crystal & space group & functional & remark & result & observed \\
\hline
Y2CoIn & Cmcm & r2SCAN meta-GGA & - & largest atomic magnetic moment 1.54 Bohr magnetons; magnetisation μ$_{0M}$ 0.00 T; modulus of the electron spin polarization P(E$_{F}$) 0.00 %; E(lowest non-FM order) − E(FM) -13 meV per magnetic atom & - \\
Co5Rh16Ge7 & P4/mmm & r2SCAN meta-GGA & - & largest atomic magnetic moment 2.42 Bohr magnetons; magnetisation μ$_{0M}$ 0.45 T; modulus of the electron spin polarization P(E$_{F}$) 3 %; E(lowest non-FM order) − E(FM) 19 meV per magnetic atom & - \\
triclinic CrSc$_{16}$Sr$_{7}$Se$_{32}$ & P$\bar{1}$, no. 2 & HSEsol & the magnetic order is undecided & largest atomic magnetic moment 3.69 Bohr magnetons; magnetisation μ$_{0M}$ 0.03 T & - \\
hexagonal ZrTb$_{5}$N$_{6}$ & P6$_{3}$/mmc, no. 194 & r2SCAN meta-GGA & 4f moments left out; the magnetic order is undecided & largest atomic magnetic moment 0.20 Bohr magnetons; magnetisation μ$_{0M}$ 0.00 T; modulus of the electron spin polarization P(E$_{F}$) 0.00 %; E(lowest non-FM order) − E(FM) 0.0 meV per magnetic atom & - \\
tetragonal Co$_{4}$SrSi$_{2}$ & P4/nmm, no. 129 & r2SCAN meta-GGA & the magnetic order is undecided & largest atomic magnetic moment 1.90 Bohr magnetons; magnetisation μ$_{0M}$ 0.00 T; modulus of the electron spin polarization P(E$_{F}$) 0.00 %; E(lowest non-FM order) − E(FM) -1 meV per magnetic atom & - \\
orthorhombic Ga$_{2}$Sc$_{4}$YSrSi$_{2}$S$_{2}$ & Cmcm, no. 63 & r2SCAN meta-GGA & the magnetic order is undecided & largest atomic magnetic moment 0.06 Bohr magnetons; magnetisation μ$_{0M}$ 0.01 T; modulus of the electron spin polarization P(E$_{F}$) 1 % & - \\
monoclinic Ti$_{4}$LuGd$_{3}$O$_{14}$ & C2, no. 5 & r2SCAN meta-GGA & the magnetic order is undecided & largest atomic magnetic moment 6.83 Bohr magnetons; magnetisation μ$_{0M}$ 0.31 T; E(lowest non-FM order) − E(FM) -2 meV per magnetic atom & - \\
orthorhombic PtHo$_{3}$ & Pnma, no. 62 & r2SCAN meta-GGA & 4f moments left out; the magnetic order is undecided & largest atomic magnetic moment 0.04 Bohr magnetons; magnetisation μ$_{0M}$ 0.05 T; modulus of the electron spin polarization P(E$_{F}$) 16 %; E(lowest non-FM order) − E(FM) 3 meV per magnetic atom & - \\
tetragonal UMnBaKO$_{6}$ & P4/nmm, no. 129 & r2SCAN meta-GGA & - & largest atomic magnetic moment 3.22 Bohr magnetons; magnetisation μ$_{0M}$ 0.00 T; E(lowest non-FM order) − E(FM) -9 meV per magnetic atom & - \\
trigonal KHf$_{12}$B$_{16}$Bi$_{7}$ & P3m1, no. 156 & r²SCAN+rVV10 & the magnetic order is undecided & largest atomic magnetic moment 0.08 Bohr magnetons; magnetisation μ$_{0M}$ 0.02 T; modulus of the electron spin polarization P(E$_{F}$) 1 % & - \\
monoclinic Hf$_{13}$Eu$_{4}$N$_{21}$ & C2/m, no. 12 & r2SCAN meta-GGA & the magnetic order is undecided & largest atomic magnetic moment 6.24 Bohr magnetons; magnetisation μ$_{0M}$ 0.01 T; modulus of the electron spin polarization P(E$_{F}$) 28 % & - \\
tetragonal VTa$_{2}$O$_{6}$ & P4$_{2}$/mnm, no. 136 & PBE0 & - & largest atomic magnetic moment 2.19 Bohr magnetons; magnetisation μ$_{0M}$ 0.00 T; E(lowest non-FM order) − E(FM) -7 meV per magnetic atom & - \\
CuCrO4 & Cmcm & r²SCAN+U+rVV10 & - & largest atomic magnetic moment 0.73 Bohr magnetons; magnetisation μ$_{0M}$ 0.00 T; E(lowest non-FM order) − E(FM) -2 meV per magnetic atom & - \\
Co3Al2Si & P-3m1 & r2SCAN meta-GGA & - & largest atomic magnetic moment 0.65 Bohr magnetons; magnetisation μ$_{0M}$ 0.26 T; modulus of the electron spin polarization P(E$_{F}$) 55 %; E(lowest non-FM order) − E(FM) 9 meV per magnetic atom & - \\
monoclinic Ta$_{7}$RhGd$_{8}$O$_{32}$ & C2, no. 5 & r2SCAN meta-GGA & the magnetic order is undecided & largest atomic magnetic moment 6.87 Bohr magnetons; magnetisation μ$_{0M}$ 0.50 T; E(lowest non-FM order) − E(FM) -5 meV per magnetic atom & - \\
NaCa3RuO6 & R-3c & r2SCAN meta-GGA & - & largest atomic magnetic moment 1.55 Bohr magnetons; magnetisation μ$_{0M}$ 0.00 T; E(lowest non-FM order) − E(FM) -29 meV per magnetic atom & - \\
tetragonal Sc$_{2}$O & P4$_{2}$/mnm, no. 136 & r2SCAN meta-GGA & - & largest atomic magnetic moment 0.09 Bohr magnetons; magnetisation μ$_{0M}$ 0.00 T; modulus of the electron spin polarization P(E$_{F}$) 0.00 %; E(lowest non-FM order) − E(FM) -7 meV per magnetic atom & - \\
monoclinic Ti$_{3}$FeMg$_{2}$N$_{6}$ & C2/m, no. 12 & r2SCAN meta-GGA & - & largest atomic magnetic moment 3.55 Bohr magnetons; magnetisation μ$_{0M}$ 0.00 T; modulus of the electron spin polarization P(E$_{F}$) 0.00 %; E(lowest non-FM order) − E(FM) -34 meV per magnetic atom & - \\
hexagonal Pd$_{3}$Mn & P6$_{3}$/mmc, no. 194 & r2SCAN meta-GGA & - & largest atomic magnetic moment 4.21 Bohr magnetons; magnetisation μ$_{0M}$ 0.98 T; modulus of the electron spin polarization P(E$_{F}$) 68 %; E(lowest non-FM order) − E(FM) 12 meV per magnetic atom & Pd3Mn (long-period Cu3Au-type superlattice, I4/mmm): ordered moment 4.1 μB (powder, for Mn, neutron diffraction) \\
tetragonal CuRuMn$_{2}$ & P4/mmm, no. 123 & r2SCAN meta-GGA & - & largest atomic magnetic moment 3.66 Bohr magnetons; magnetisation μ$_{0M}$ 0.00 T; modulus of the electron spin polarization P(E$_{F}$) 0.00 %; E(lowest non-FM order) − E(FM) -178 meV per magnetic atom & - \\
trigonal Rh$_{6}$Co$_{5}$Ge & P$\bar{3}$m1, no. 164 & r2SCAN meta-GGA & - & largest atomic magnetic moment 2.16 Bohr magnetons; magnetisation μ$_{0M}$ 0.95 T; modulus of the electron spin polarization P(E$_{F}$) 32 %; E(lowest non-FM order) − E(FM) 17 meV per magnetic atom & - \\
tetragonal NiFeYSi$_{2}$ & I$\bar{4}$m2, no. 119 & r2SCAN meta-GGA & - & largest atomic magnetic moment 1.89 Bohr magnetons; magnetisation μ$_{0M}$ 0.00 T; modulus of the electron spin polarization P(E$_{F}$) 0.00 %; E(lowest non-FM order) − E(FM) -62 meV per magnetic atom & - \\
rhombohedral Ti$_{9}$K$_{4}$Sb$_{6}$Te$_{6}$ & R$\bar{3}$m, no. 166 & r²SCAN+rVV10 & the magnetic order is undecided & largest atomic magnetic moment 0.65 Bohr magnetons; magnetisation μ$_{0M}$ 0.02 T; modulus of the electron spin polarization P(E$_{F}$) 18 % & - \\
orthorhombic LiGeVO$_{4}$ & Imma, no. 74 & r²SCAN+U & - & largest atomic magnetic moment 1.48 Bohr magnetons; magnetisation μ$_{0M}$ 0.00 T; E(lowest non-FM order) − E(FM) -81 meV per magnetic atom & - \\
orthorhombic Cd$_{3}$NaO$_{4}$ & Cmmm, no. 65 & r2SCAN meta-GGA & - & largest atomic magnetic moment 0.31 Bohr magnetons; magnetisation μ$_{0M}$ 0.11 T; modulus of the electron spin polarization P(E$_{F}$) 94 %; E(lowest non-FM order) − E(FM) 6 meV per magnetic atom & - \\
monoclinic WAlO$_{5}$ & C2/c, no. 15 & r²SCAN+U & - & largest atomic magnetic moment 0.74 Bohr magnetons; magnetisation μ$_{0M}$ 0.00 T; E(lowest non-FM order) − E(FM) -2 meV per magnetic atom & - \\
orthorhombic Pt$_{2}$NiCoFe$_{2}$ & Fdd2, no. 43 & r2SCAN meta-GGA & - & largest atomic magnetic moment 3.22 Bohr magnetons; magnetisation μ$_{0M}$ 1.45 T; modulus of the electron spin polarization P(E$_{F}$) 57 %; E(lowest non-FM order) − E(FM) 59 meV per magnetic atom & - \\
tetragonal Mo$_{2}$VO$_{6}$ & P4$_{2}$/mnm, no. 136 & r2SCAN meta-GGA & - & largest atomic magnetic moment 1.14 Bohr magnetons; magnetisation μ$_{0M}$ 0.00 T; modulus of the electron spin polarization P(E$_{F}$) 0.00 %; E(lowest non-FM order) − E(FM) -21 meV per magnetic atom & - \\
trigonal Cr$_{9}$Si$_{2}$O$_{15}$(CH$_{3}$)$_{2}$(BO$_{3}$) & P$\bar{3}$, no. 147 & r²SCAN+U+rVV10 & - & largest atomic magnetic moment 2.40 Bohr magnetons; magnetisation μ$_{0M}$ 0.00 T; E(lowest non-FM order) − E(FM) -90 meV per magnetic atom & - \\
tetragonal Rh$_{4}$LaCsAs$_{4}$ & P4/mmm, no. 123 & r2SCAN meta-GGA & the magnetic order is undecided & largest atomic magnetic moment 0.09 Bohr magnetons; magnetisation μ$_{0M}$ 0.02 T; modulus of the electron spin polarization P(E$_{F}$) 31 % & - \\
orthorhombic AlPd$_{2}$O$_{6}$ & Cmmm, no. 65 & r2SCAN meta-GGA & - & largest atomic magnetic moment 0.15 Bohr magnetons; magnetisation μ$_{0M}$ 0.12 T; modulus of the electron spin polarization P(E$_{F}$) 57 %; E(lowest non-FM order) − E(FM) 8 meV per magnetic atom & - \\
Ag2MnCrSe4 & R3m & r²SCAN+rVV10 & the magnetic order is undecided & largest atomic magnetic moment 3.93 Bohr magnetons; magnetisation μ$_{0M}$ 0.48 T; modulus of the electron spin polarization P(E$_{F}$) 100 %; E(lowest non-FM order) − E(FM) 1 meV per magnetic atom & - \\